Relaxed structures from a DFT study of Zr on S's site in free-standing monolayer 2H-WS2

They can include metastable forms and reference structures, such as a clean host or a free molecule. Learned potentials proposed many of the starting structures, and made any amorphous part.

A slab (S71W36Zr, charge -1, net moment 1 μB), relaxed in HSE06:
108
Lattice="18.9535 0 0 -9.4768 16.4142 0 0 0 19" pbc="T T F"
S -0.001 1.829 7.646
S 3.231 1.789 7.732
S 1.574 4.637 7.746
S -7.85 15.459 7.745
S 15.762 1.815 7.784
S -1.594 4.597 7.779
S -0.006 7.332 7.843
S -4.691 15.472 7.819
S 4.706 15.489 7.843
S 7.844 15.48 7.763
S 6.331 1.831 7.861
S 9.478 1.827 7.889
S 12.628 1.83 7.873
S 4.748 4.569 7.85
S 7.898 4.564 7.893
S 11.05 4.563 7.895
S 14.202 4.567 7.864
S -3.172 7.303 7.871
S 3.166 7.301 7.871
S 6.319 7.3 7.895
S 9.474 7.297 7.903
S 12.629 7.298 7.895
S -4.742 10.029 7.889
S -1.583 10.04 7.88
S 1.581 10.039 7.881
S 4.74 10.031 7.893
S 7.894 10.028 7.895
S 11.052 10.027 7.894
S -6.318 12.747 7.861
S -3.149 12.757 7.874
S 0.003 12.765 7.884
S 3.153 12.76 7.882
S 6.318 12.76 7.872
S 9.479 12.756 7.856
S -1.568 15.498 7.874
S 1.572 15.501 7.881
W 0.018 0.034 9.222
W 1.577 2.721 9.193
W 15.79 0.01 9.348
W -1.531 2.715 9.269
W -0.016 5.465 9.342
W -6.322 16.404 9.32
W 6.314 0 9.41
W 9.475 0 9.442
W 12.637 0.002 9.425
W 4.713 2.735 9.379
W 7.891 2.735 9.441
W 11.06 2.735 9.447
W 14.237 2.737 9.403
W 3.143 5.445 9.391
W -3.149 5.457 9.4
W 6.307 5.468 9.441
W 12.638 5.47 9.445
W -4.738 8.207 9.447
W -1.583 8.206 9.424
W 1.575 8.204 9.423
W 4.733 8.203 9.447
W -6.32 10.946 9.444
W -3.16 10.943 9.442
W 0 10.943 9.442
W 3.158 10.943 9.446
W 6.319 10.95 9.448
W 9.474 10.951 9.441
W -7.895 13.703 9.383
W -4.742 13.675 9.411
W -1.578 13.678 9.437
W 1.58 13.679 9.442
W 4.739 13.683 9.424
W 7.911 13.705 9.396
W 9.474 5.472 9.457
W 7.894 8.21 9.459
W 11.054 8.209 9.458
S 3.008 1.79 10.899
S 15.911 1.821 10.907
S 1.498 4.443 10.887
S -1.519 4.458 10.91
S -4.772 15.518 10.936
S 7.955 15.62 10.886
S -7.958 15.679 10.916
S 6.273 1.823 10.968
S 9.473 1.822 11.002
S 12.67 1.825 10.982
S 4.702 4.534 10.968
S 14.244 4.545 10.975
S 7.882 4.553 11.004
S 11.063 4.556 11.008
S -3.144 7.267 10.982
S -0.004 7.255 10.951
S 3.137 7.255 10.976
S 6.305 7.288 11.008
S 9.474 7.296 11.017
S 12.642 7.291 11.008
S -4.738 10.035 11.004
S -1.58 10.022 10.995
S 1.577 10.019 10.996
S 4.737 10.032 11.005
S 7.897 10.046 11.009
S 11.053 10.046 11.006
S -6.335 12.803 10.976
S -3.17 12.776 10.989
S -0.001 12.767 11.001
S 3.168 12.774 10.997
S 6.341 12.804 10.979
S 9.487 12.813 10.966
S -1.595 15.508 10.989
S 1.587 15.507 10.995
S 4.769 15.522 10.956
Zr 0.264 1.782 11.354

A slab (S71W36Zr), relaxed in HSE06:
108
Lattice="18.9535 0 0 -9.4768 16.4142 0 0 0 19" pbc="T T F"
S 0.003 1.823 7.671
S 3.219 1.797 7.797
S 15.741 1.797 7.797
S -1.582 4.622 7.797
S 1.589 4.622 7.797
S -7.843 15.466 7.797
S 7.849 15.465 7.797
S 6.332 1.83 7.912
S 9.48 1.828 7.934
S 12.628 1.83 7.911
S 4.752 4.565 7.901
S 7.904 4.562 7.936
S 11.056 4.562 7.936
S 14.208 4.565 7.9
S -3.167 7.301 7.911
S 0.003 7.335 7.881
S 3.174 7.301 7.912
S 6.325 7.297 7.937
S 9.48 7.295 7.944
S 12.635 7.297 7.936
S -4.739 10.029 7.934
S -1.58 10.04 7.922
S 1.586 10.04 7.922
S 4.745 10.028 7.934
S 7.901 10.026 7.937
S 11.059 10.026 7.936
S -6.315 12.754 7.912
S -3.15 12.759 7.922
S 0.003 12.766 7.927
S 3.156 12.758 7.922
S 6.322 12.753 7.912
S 9.48 12.754 7.901
S -4.701 15.482 7.882
S -1.567 15.501 7.922
S 1.573 15.501 7.922
S 4.707 15.482 7.882
W 0.003 0.031 9.26
W -1.549 2.719 9.259
W 1.555 2.719 9.259
W 3.158 0.002 9.377
W 15.802 0.002 9.377
W 4.717 2.733 9.439
W 14.243 2.733 9.438
W -3.142 5.451 9.438
W 0.003 5.466 9.377
W 3.148 5.451 9.439
W -7.904 13.7 9.439
W 7.911 13.7 9.439
W 6.319 0.001 9.464
W 9.48 0.001 9.487
W 12.641 0.002 9.464
W 7.895 2.735 9.489
W 11.065 2.735 9.489
W 6.315 5.467 9.486
W 9.48 5.47 9.5
W 12.645 5.467 9.485
W -4.732 8.202 9.489
W -1.577 8.204 9.463
W 1.583 8.204 9.464
W 4.739 8.202 9.489
W 7.9 8.207 9.5
W 11.06 8.207 9.5
W -6.317 10.948 9.489
W -3.157 10.942 9.486
W 0.003 10.941 9.483
W 3.163 10.942 9.487
W 6.324 10.947 9.489
W 9.48 10.95 9.486
W -4.738 13.679 9.464
W -1.577 13.679 9.483
W 1.584 13.679 9.484
W 4.744 13.679 9.464
S 3.035 1.812 10.939
S 15.925 1.812 10.938
S -1.503 4.455 10.938
S 1.509 4.455 10.939
S -7.948 15.618 10.939
S 7.954 15.617 10.939
S 6.283 1.824 11.022
S 9.48 1.823 11.046
S 12.677 1.824 11.021
S 4.71 4.54 11.013
S 14.25 4.541 11.012
S -3.137 7.261 11.021
S 0.003 7.255 10.99
S 3.144 7.261 11.022
S -4.735 10.031 11.046
S -1.575 10.018 11.037
S 1.581 10.019 11.037
S 4.741 10.031 11.047
S -6.334 12.799 11.021
S -3.166 12.773 11.037
S 0.003 12.766 11.042
S 3.172 12.773 11.037
S 6.341 12.799 11.022
S 9.48 12.803 11.013
S -4.77 15.522 10.99
S -1.587 15.507 11.037
S 1.594 15.507 11.037
S 4.776 15.522 10.99
S 7.89 4.555 11.051
S 11.07 4.555 11.05
S 6.312 7.288 11.051
S 9.48 7.295 11.059
S 12.648 7.288 11.05
S 7.902 10.042 11.051
S 11.058 10.042 11.05
Zr 0.003 1.823 11.329

A slab (S71W36Zr, charge +2), relaxed in rev-vdW-DF2:
108
Lattice="19.0394 0 0 -9.5197 16.4886 0 0 0 19" pbc="T T F"
S 0.016 1.823 7.624
S 1.605 4.654 7.711
S 7.882 15.521 7.712
S 3.216 1.809 7.753
S 6.352 1.847 7.836
S 9.524 1.84 7.85
S 12.693 1.84 7.829
S 15.863 1.848 7.754
S -1.601 4.574 7.756
S 4.782 4.586 7.817
S 7.945 4.584 7.848
S 14.278 4.582 7.834
S -3.18 7.324 7.832
S 3.187 7.339 7.825
S 6.357 7.332 7.844
S -0.007 7.354 7.807
S -1.598 10.083 7.837
S 1.585 10.086 7.829
S 4.764 10.074 7.84
S 7.937 10.068 7.844
S -6.358 12.813 7.839
S -3.184 12.826 7.847
S -0.009 12.829 7.84
S 3.164 12.82 7.828
S 6.345 12.807 7.825
S 9.528 12.805 7.82
S -7.897 15.55 7.758
S -4.751 15.567 7.824
S -1.594 15.58 7.845
S 1.575 15.579 7.835
S 4.734 15.565 7.805
S 11.111 4.583 7.85
S 9.528 7.325 7.854
S 12.694 7.324 7.852
S -4.765 10.07 7.853
S 11.109 10.066 7.851
W 18.989 0.011 9.216
W 1.56 2.785 9.211
W 15.896 0.005 9.327
W -1.498 2.693 9.266
W 0.011 5.468 9.329
W 3.161 0.008 9.355
W 6.33 0.013 9.414
W 9.516 0.005 9.421
W 12.694 0.006 9.399
W 11.119 2.75 9.424
W 14.309 2.739 9.391
W 4.746 2.765 9.387
W 7.933 2.753 9.425
W -3.151 5.475 9.393
W 3.169 5.479 9.378
W 6.35 5.499 9.418
W 9.527 5.495 9.431
W 12.702 5.491 9.424
W -4.755 8.232 9.427
W -1.591 8.239 9.402
W 1.588 8.246 9.395
W 4.763 8.241 9.416
W 7.938 8.242 9.427
W 11.111 8.24 9.433
W -3.18 10.993 9.423
W -0.005 10.991 9.412
W 3.172 10.993 9.41
W 6.35 10.992 9.416
W 9.519 10.989 9.42
W 12.688 10.991 9.428
W -4.78 13.748 9.416
W -1.595 13.745 9.419
W 1.585 13.745 9.411
W 4.759 13.738 9.393
W 11.086 13.747 9.392
W 7.945 13.753 9.379
S 15.984 1.814 10.908
S -1.511 4.482 10.909
S 1.532 4.509 10.916
S 0.003 7.287 10.944
S 4.795 15.591 10.942
S 7.963 15.655 10.916
S 3.083 1.839 10.961
S 6.32 1.847 10.985
S 9.525 1.834 10.999
S 12.727 1.829 10.983
S 4.746 4.583 10.974
S 7.932 4.582 11.002
S 11.119 4.576 11.006
S 14.312 4.561 10.978
S -3.153 7.3 10.986
S 3.16 7.306 10.97
S 6.344 7.328 10.999
S 9.523 7.326 11.009
S 12.702 7.319 11.007
S -4.759 10.071 11.002
S -1.586 10.067 10.989
S 1.584 10.069 10.984
S 4.758 10.078 10.99
S 7.931 10.079 10.999
S 11.103 10.077 11.005
S -6.372 12.841 10.988
S -3.187 12.833 10.994
S 0 12.825 10.989
S 3.178 12.831 10.983
S 6.358 12.847 10.97
S 9.509 12.837 10.976
S -4.793 15.593 10.975
S -1.6 15.582 10.993
S 1.595 15.577 10.987
S -7.988 15.656 10.964
Zr 0.512 1.554 11.376

A slab (S71W36Zr, charge +1, net moment 1 μB), relaxed in rev-vdW-DF2:
108
Lattice="19.0394 0 0 -9.5197 16.4886 0 0 0 19" pbc="T T F"
S 0.008 1.828 7.639
S 3.226 1.807 7.75
S 1.594 4.657 7.728
S 7.872 15.529 7.729
S 15.86 1.841 7.78
S -1.597 4.581 7.781
S 4.777 4.585 7.834
S 3.185 7.34 7.842
S -0.008 7.358 7.825
S 6.343 12.809 7.842
S 9.525 12.808 7.836
S -7.886 15.54 7.752
S -4.742 15.562 7.838
S 4.73 15.564 7.824
S 6.354 1.844 7.855
S 9.523 1.839 7.873
S 12.694 1.841 7.855
S 7.943 4.582 7.871
S 11.111 4.581 7.876
S 14.278 4.581 7.856
S -3.181 7.323 7.856
S 6.355 7.33 7.864
S 9.526 7.325 7.877
S 12.694 7.324 7.876
S -4.764 10.07 7.875
S -1.596 10.083 7.86
S 1.584 10.086 7.852
S 4.762 10.075 7.86
S 7.936 10.069 7.865
S 11.11 10.067 7.872
S -6.353 12.812 7.857
S -3.178 12.822 7.866
S -0.008 12.829 7.863
S 3.164 12.821 7.852
S -1.587 15.577 7.865
S 1.576 15.577 7.859
W 19.016 0.005 9.216
W 1.573 2.766 9.213
W 15.881 0.004 9.348
W -1.504 2.7 9.299
W 0.004 5.481 9.348
W 3.159 0.009 9.355
W 6.336 0.009 9.43
W 9.517 0.004 9.443
W 12.695 0.005 9.423
W 11.117 2.748 9.448
W 14.309 2.741 9.414
W 4.738 2.757 9.401
W 7.931 2.752 9.446
W -3.152 5.474 9.415
W 3.165 5.482 9.39
W 6.346 5.496 9.436
W 12.703 5.491 9.448
W -4.755 8.235 9.449
W -1.589 8.24 9.424
W 1.587 8.243 9.414
W 4.76 8.242 9.434
W 7.936 8.243 9.447
W -3.178 10.993 9.444
W -0.003 10.992 9.434
W 3.172 10.993 9.432
W 6.349 10.994 9.435
W 9.52 10.993 9.437
W 12.689 10.993 9.448
W -4.773 13.745 9.431
W -1.594 13.745 9.441
W 1.585 13.744 9.434
W 4.761 13.741 9.414
W 7.942 13.755 9.391
W 11.088 13.756 9.403
W 9.524 5.495 9.453
W 11.11 8.241 9.454
S 15.983 1.813 10.936
S -1.511 4.488 10.937
S 1.529 4.497 10.917
S 7.975 15.665 10.917
S 3.065 1.834 10.959
S 6.313 1.843 11
S 9.522 1.834 11.021
S 12.728 1.829 11.005
S 4.736 4.577 10.986
S 7.927 4.581 11.022
S 11.117 4.576 11.027
S 14.312 4.561 11.002
S -3.153 7.299 11.006
S 0.004 7.292 10.966
S 3.159 7.302 10.987
S 6.34 7.326 11.016
S 9.52 7.328 11.029
S 12.702 7.321 11.028
S -4.76 10.074 11.022
S -1.585 10.067 11.01
S 1.585 10.067 11.003
S 4.758 10.077 11.009
S 7.932 10.083 11.016
S 11.102 10.082 11.023
S -6.372 12.848 11.002
S -3.187 12.833 11.014
S -0.001 12.825 11.011
S 3.181 12.83 11.003
S 6.361 12.85 10.988
S 9.51 12.847 10.987
S -4.798 15.595 10.98
S -1.6 15.581 11.013
S 1.595 15.576 11.009
S 4.792 15.588 10.966
S -7.989 15.668 10.96
Zr 0.415 1.597 11.361

A slab (S71W36Zr), relaxed in rev-vdW-DF2:
108
Lattice="19.0394 0 0 -9.5197 16.4886 0 0 0 19" pbc="T T F"
S 0 1.832 7.657
S 3.228 1.807 7.782
S 15.812 1.807 7.784
S -1.592 4.64 7.784
S 1.592 4.64 7.783
S -7.884 15.538 7.782
S 7.884 15.538 7.784
S 6.357 1.839 7.897
S 9.52 1.836 7.921
S 12.683 1.839 7.899
S 4.769 4.586 7.887
S 7.937 4.583 7.923
S 11.104 4.583 7.924
S 14.271 4.585 7.889
S -3.184 7.334 7.899
S 3.184 7.334 7.898
S 6.351 7.33 7.923
S 9.52 7.328 7.932
S 12.69 7.33 7.924
S 0 7.367 7.869
S -4.763 10.074 7.921
S -1.59 10.085 7.909
S 1.591 10.085 7.909
S 4.764 10.074 7.921
S 7.934 10.072 7.923
S 11.106 10.072 7.923
S -6.347 12.812 7.897
S -3.167 12.816 7.908
S 0 12.824 7.914
S 3.168 12.817 7.909
S 6.347 12.812 7.898
S 9.52 12.814 7.888
S -4.726 15.553 7.867
S -1.576 15.571 7.908
S 1.577 15.571 7.909
S 4.726 15.553 7.869
W 0 0.034 9.265
W -1.556 2.731 9.266
W 1.557 2.731 9.265
W 3.168 0.003 9.379
W 15.872 0.003 9.381
W 4.734 2.743 9.44
W 14.306 2.743 9.443
W -3.156 5.475 9.442
W 0.001 5.49 9.38
W 3.156 5.476 9.441
W -7.942 13.766 9.441
W 7.942 13.766 9.442
W 6.344 0.002 9.467
W 9.52 0.001 9.491
W 12.696 0.002 9.469
W 7.927 2.748 9.493
W 11.113 2.748 9.494
W 6.34 5.492 9.489
W 9.52 5.495 9.504
W 12.7 5.492 9.491
W -4.756 8.239 9.494
W -1.587 8.241 9.468
W 1.588 8.241 9.468
W 4.757 8.239 9.493
W 7.933 8.245 9.504
W 11.107 8.245 9.504
W -6.349 10.998 9.493
W -3.174 10.992 9.491
W 0 10.991 9.487
W 3.174 10.992 9.491
W 6.349 10.998 9.494
W 9.52 11.001 9.49
W -4.763 13.741 9.467
W -1.588 13.741 9.487
W 1.588 13.741 9.488
W 4.763 13.741 9.468
S 3.045 1.82 10.961
S 6.307 1.833 11.042
S 12.733 1.833 11.044
S 15.995 1.82 10.963
S -1.511 4.475 10.962
S 1.513 4.474 10.962
S 4.726 4.56 11.032
S 14.314 4.56 11.034
S -3.154 7.293 11.043
S 0.001 7.287 11.011
S 3.154 7.293 11.042
S -6.367 12.859 11.042
S 6.367 12.858 11.043
S 9.52 12.864 11.033
S -4.795 15.593 11.01
S 4.796 15.593 11.012
S -7.986 15.689 10.961
S 7.988 15.69 10.962
S 9.519 1.832 11.067
S 7.922 4.575 11.071
S 11.117 4.576 11.072
S 6.337 7.321 11.071
S 9.52 7.328 11.08
S 12.702 7.321 11.072
S -4.759 10.077 11.068
S -1.585 10.064 11.059
S 1.585 10.064 11.059
S 4.76 10.076 11.067
S 7.935 10.088 11.072
S 11.105 10.088 11.072
S -3.183 12.832 11.058
S 0 12.824 11.062
S 3.183 12.832 11.059
S -1.598 15.578 11.058
S 1.598 15.577 11.059
Zr -0.001 1.832 11.343

A slab (S71W36Zr, charge -1, net moment 1 μB), relaxed in r2SCAN+rVV10:
108
Lattice="19.0199 0 0 -9.5099 16.4717 0 0 0 19" pbc="T T F"
S 0.008 1.832 7.666
S 3.228 1.805 7.804
S 15.799 1.805 7.804
S -1.587 4.635 7.799
S 1.595 4.634 7.803
S -7.872 15.521 7.799
S 7.879 15.521 7.803
S 6.355 1.838 7.922
S 9.513 1.833 7.946
S 12.673 1.836 7.922
S 4.767 4.58 7.913
S 7.932 4.577 7.948
S 11.092 4.577 7.946
S 14.256 4.582 7.906
S -3.179 7.328 7.918
S 3.186 7.326 7.921
S 6.347 7.322 7.948
S 12.679 7.321 7.945
S 0.005 7.36 7.888
S -4.756 10.064 7.941
S -1.584 10.075 7.93
S 1.593 10.076 7.93
S 4.761 10.064 7.946
S 7.927 10.06 7.946
S 11.097 10.061 7.945
S -6.336 12.797 7.918
S -3.159 12.804 7.93
S 0.003 12.811 7.938
S 3.168 12.803 7.932
S 6.344 12.799 7.922
S 9.513 12.797 7.906
S -4.718 15.538 7.889
S 4.721 15.535 7.888
S -1.571 15.555 7.931
S 1.579 15.556 7.933
S 9.511 7.319 7.957
W 0.007 0.042 9.263
W -1.543 2.726 9.263
W 1.553 2.724 9.27
W 3.165 0.002 9.383
W 15.852 -0.001 9.385
W 4.73 2.739 9.449
W 14.296 2.746 9.446
W -3.151 5.468 9.444
W 0.001 5.484 9.383
W 3.154 5.469 9.448
W -7.932 13.751 9.444
W 7.943 13.75 9.446
W 6.343 0.001 9.475
W 9.511 -0.001 9.5
W 12.688 0 9.475
W 7.922 2.746 9.503
W 11.105 2.745 9.502
W 6.336 5.486 9.499
W 9.514 5.488 9.513
W 12.686 5.486 9.496
W -4.749 8.233 9.498
W -1.582 8.232 9.472
W 1.589 8.234 9.474
W 4.756 8.229 9.502
W 7.926 8.237 9.513
W 11.099 8.236 9.511
W -6.338 10.984 9.498
W -3.169 10.979 9.496
W 0.006 10.978 9.494
W 3.171 10.98 9.499
W 6.348 10.987 9.501
W 9.511 10.986 9.495
W -4.755 13.727 9.472
W -1.583 13.729 9.495
W 1.591 13.727 9.496
W 4.76 13.73 9.475
S 3.042 1.818 10.949
S 15.988 1.82 10.945
S -1.507 4.466 10.943
S 1.511 4.467 10.949
S -7.979 15.674 10.943
S 7.987 15.678 10.946
S 6.303 1.831 11.035
S 12.727 1.831 11.033
S 4.721 4.554 11.024
S 14.301 4.558 11.023
S -3.147 7.285 11.031
S 0.002 7.278 11
S 3.153 7.285 11.034
S -1.58 10.052 11.048
S -6.357 12.844 11.031
S -3.177 12.819 11.048
S 6.366 12.848 11.033
S 9.515 12.849 11.022
S -4.79 15.577 11
S 4.793 15.576 11.005
S 9.513 1.829 11.061
S 7.917 4.571 11.066
S 11.11 4.571 11.065
S 6.334 7.314 11.066
S 9.512 7.32 11.072
S 12.694 7.313 11.062
S -4.752 10.065 11.058
S 1.586 10.053 11.052
S 4.757 10.066 11.06
S 7.93 10.078 11.065
S 11.097 10.079 11.062
S 0.002 12.81 11.054
S 3.185 12.818 11.051
S -1.593 15.56 11.052
S 1.601 15.562 11.052
Zr -0.007 1.824 11.334

A slab (S71W36Zr, charge -1, net moment 1 μB), relaxed in rev-vdW-DF2:
108
Lattice="19.0394 0 0 -9.5197 16.4886 0 0 0 19" pbc="T T F"
S 0.006 1.834 7.636
S 3.245 1.79 7.729
S 1.588 4.66 7.73
S 15.833 1.811 7.771
S -1.596 4.624 7.76
S 4.774 4.587 7.842
S -0.004 7.369 7.835
S -7.898 15.539 7.76
S -4.724 15.546 7.834
S 4.729 15.552 7.838
S 7.899 15.551 7.772
S 6.358 1.835 7.865
S 9.523 1.832 7.89
S 12.688 1.836 7.872
S 7.938 4.581 7.892
S 11.105 4.58 7.894
S 14.275 4.587 7.862
S -3.188 7.333 7.872
S 3.183 7.332 7.866
S 6.352 7.329 7.892
S 9.521 7.327 7.902
S 12.689 7.328 7.896
S -4.762 10.073 7.891
S -1.59 10.085 7.881
S 1.588 10.084 7.877
S 4.763 10.075 7.891
S 7.934 10.072 7.894
S 11.106 10.07 7.896
S -6.349 12.806 7.872
S -3.165 12.814 7.88
S 0.002 12.823 7.883
S 3.168 12.816 7.88
S 6.349 12.815 7.872
S 9.525 12.814 7.862
S -1.578 15.567 7.876
S 1.579 15.569 7.88
W 1.584 2.745 9.197
W 0.014 0.053 9.262
W -1.533 2.731 9.262
W -0.012 5.485 9.348
W -6.361 16.481 9.347
W 15.866 -0.001 9.361
W 14.311 2.744 9.415
W 4.727 2.75 9.396
W -3.147 5.477 9.412
W 3.16 5.462 9.397
W -1.59 8.24 9.438
W 1.584 8.239 9.434
W -4.763 13.737 9.437
W 4.761 13.742 9.44
W -7.935 13.771 9.412
W 7.947 13.766 9.415
W -3.177 16.486 9.433
W 3.177 16.486 9.44
W 7.929 2.745 9.459
W 11.113 2.745 9.464
W 6.338 5.49 9.455
W 9.521 5.493 9.474
W 12.699 5.491 9.461
W -4.759 8.244 9.466
W 4.757 8.239 9.46
W 7.933 8.244 9.474
W 11.107 8.243 9.477
W -6.345 10.991 9.466
W -3.173 10.99 9.463
W 0.002 10.992 9.458
W 3.171 10.99 9.461
W 6.349 10.997 9.464
W 9.52 10.997 9.461
W -1.584 13.739 9.458
W 1.588 13.739 9.459
W -0.001 16.485 9.46
S 3.029 1.812 10.93
S 15.997 1.821 10.929
S 1.499 4.462 10.93
S 7.99 15.688 10.929
S 6.298 1.835 11.002
S 9.519 1.828 11.036
S 12.735 1.831 11.013
S -1.492 4.451 10.952
S 4.725 4.557 11.002
S 7.92 4.573 11.038
S 11.118 4.573 11.043
S 14.319 4.562 11.005
S -3.154 7.293 11.015
S -0.001 7.283 10.978
S 3.153 7.282 11.002
S 6.335 7.317 11.038
S 12.702 7.319 11.043
S -4.756 10.077 11.044
S -1.584 10.063 11.028
S 1.585 10.06 11.028
S 4.758 10.074 11.036
S 7.934 10.087 11.043
S 11.105 10.086 11.043
S -3.182 12.831 11.028
S 0.002 12.824 11.038
S 3.183 12.828 11.029
S -6.366 12.857 11.015
S 6.369 12.858 11.013
S 9.526 12.866 11.005
S -4.798 15.591 10.977
S -1.6 15.577 11.028
S 1.597 15.576 11.029
S 4.792 15.589 10.989
S -7.996 15.719 10.952
S 9.519 7.326 11.052
Zr 0.205 1.946 11.364
